Computed values

bare Ru(0001) versus amorphous TiO2 with 4.1 OH per nm², initial uptake of dicarbonyl(cyclopentadienyl)(ethyl)ruthenium with no inhibitor, precursor at 10 Pa by transition-state theory on r2SCAN+rVV10 (no better than guessing on published processes) (remark: this method missed its lab check on sticking probabilities; first steps on ideal surfaces, not a film's selectivity; one patch of a glass that a learned potential made; this approach missed its lab check on selectivity; uptake on Ru(0001) may be too high) => orders of magnitude by which uptake on Ru(0001) is faster than on TiO2 at 150 °C 7.3, orders of magnitude by which uptake on Ru(0001) is faster than on TiO2 at 250 °C 7.0, orders of magnitude by which uptake on Ru(0001) is faster than on TiO2 at 350 °C 6.7